crystal, symmetry, system, functional, remark, substitutional energy [eV]
cubic Laves phase CePt2, -, "nickel at the platinum position, substitution level 1/16", PET-OMat-S (machine-learned potential), -, 0.87
Pt5Pd2Zn, I4/mmm, "gold at the platinum position (next to 8 Pt and 4 Zn), substitution level 1/25", optPBE-vdW, -, 0.51
SnGe9Si2, Cm, "bismuth at the germanium position (site 4 of 9), substitution level 1/27", hybrid DFT (HSE06), doubtful: it includes the strain energy of another functional's geometry, 1.56
tetragonal manganese mononitride, -, "vanadium at the manganese position, substitution level 1/16", MACE-MPA-0 (machine-learned potential), -, -1.25
TiSnPt2Se8, P-1, "niobium at the platinum position, substitution level 1/4", MS-B86bl, doubtful: it includes the strain energy of another functional's geometry, -0.58
Yb2CN2O2, P-3m1, "selenium at the nitrogen position, substitution level 1/8", r2SCAN-L, doubtful: it includes the strain energy of another functional's geometry, 5.55
AuGaS2, R-3m, "oxygen at the sulfur position, substitution level 1/14", WC, doubtful: it includes the strain energy of another functional's geometry, -0.97
SrB2PtO6, R-3, "cobalt at the boron position, substitution level 1/8", r2SCAN+rVV10, -, 4.57
WC-type tantalum nitride, -, "potassium at the tantalum position, substitution level 1/18", PET-OMAD-S (machine-learned potential), -, 5.15
stannite-type Cu2CdGeTe4, -, "bismuth at the tellurium position, substitution level 1/16", optB86b-vdW, doubtful: it includes the strain energy of another functional's geometry, 0.96
CdAl2SnO6, P-3m1, "indium at the cadmium position, substitution level 1/4", LAK, doubtful: it includes the strain energy of another functional's geometry, -2.04
Hg2STe, I-42d, "selenium at the sulfur position, substitution level 1/8", DFT (PBEsol), -, -0.04
Y6RhTe2, P31m, "chlorine at the tellurium position, substitution level 1/6", TM, doubtful: it includes the strain energy of another functional's geometry, 1.11
Cs2NaTlF6, Fm-3m, "silicon at the thallium position, substitution level 1/4", hybrid DFT (HSE06), doubtful: it includes the strain energy of another functional's geometry, -5.23
Mg2SiO4 (magnesium orthosilicate), Cmc21, "cadmium at the magnesium position (4-fold site), substitution level 1/20", DFT (PBEsol), doubtful: the cell isn't fully relaxed, 3.95
Ti3Cu4, I4/mmm, "tungsten at the titanium position (10-fold site), substitution level 1/15", DFT (r2SCAN), -, 1.75